Compound, Space group, expt., Theory, Formation energy per atom [eV per atom]
Sr7Tl6I2, I4/mmm, -, r²SCAN+rVV10, -0.8
tetradymite-type Hf2PTe2, R-3m, -, r²SCAN+D4, -1.2
AgAlGe, Ama2, -, GGA-PBEsol, 0.1
LiMg2TcN4, Cmc21, -, r²SCAN, -0.7
Ca3La2Ge3, P63/mcm, -, r²SCAN, -0.8
Lu2PClF, P-3m1, -, r²SCAN+rVV10, -2.6
CsBeI3, Immm, -, r²SCAN+rVV10, -1.1
LiAl2SbO6, R3, -, HSE06, -2.4
α-BaSn(PO4)2, -, -, LDA, -2.7
MgPtGe, Pnma, -, GGA-PBEsol, -0.6
BeC7N2, I-4m2, -, r²SCAN, 0.0
YAuC, P63/mmc, -, r²SCAN, 0.1
pyrite-type OsS2, Pa-3, formation enthalpy -35 kcal/mol (298 K), HSE06, -0.5
NaAgBr2, P4/mmm, -, r²SCAN+rVV10, -1.1
SrMg2Ge2O7, Cmcm, -, r²SCAN, -2.5
Sr2BeSi2O7, P-421m, -, r²SCAN, -3.2